Calculated properties

r2SCAN+U run on monoclinic strontium metavanadate (space group C2/c) finished: formation energy = -2.67 eV per atom